GST-124 (GeSb2Te4), freestanding sheet, +2% uniaxial strain along the shortest lattice vector, other dimensions fixed
functional: DFT (PBEsol)
remark: doubtful
valence band maximum below the vacuum level: 5.1 eV

WMoS3Se, freestanding sheet
functional: optB86b-vdW
remark: doubtful
valence band maximum below the vacuum level: 6.0 eV

CdBr2, sheet
functional: BLYP
valence band maximum below the vacuum level: 7.2 eV

dibismuth tritelluride (Bi2Te3), freestanding sheet
functional: PBEsol+D3
valence band maximum below the vacuum level: 5.3 eV

B2NSb, freestanding sheet, both in-plane lattice constants changed by +2.25%
functional: PBE0@PBE
valence band maximum below the vacuum level: 5.3 eV

thorium nitride iodide (ThNI), freestanding sheet
functional: DFT (PBEsol)
valence band maximum below the vacuum level: 5.9 eV

Hg6TeS3Se2, freestanding sheet, both in-plane lattice constants changed by +1.6%
functional: HSE06@PBE
remark: doubtful
valence band maximum below the vacuum level: 5.8 eV

As5P, freestanding sheet, both in-plane lattice constants changed by +1.5%
functional: DFT (PBEsol)
remark: doubtful: the k-points may have missed a band edge, or a crossing of bands
valence band maximum below the vacuum level: 4.2 eV

C3NH5Cl, freestanding sheet
functional: DFT (PBEsol)
valence band maximum below the vacuum level: 6.7 eV

Sn3S4Se2, freestanding sheet
functional: DFT (r2SCAN)
valence band maximum below the vacuum level: 6.5 eV

WSeTe, freestanding sheet
functional: WC
remark: doubtful
valence band maximum below the vacuum level: 4.7 eV

Mo2S3Te, freestanding sheet
functional: hybrid DFT (HSE06)
remark: doubtful
valence band maximum below the vacuum level: 6.5 eV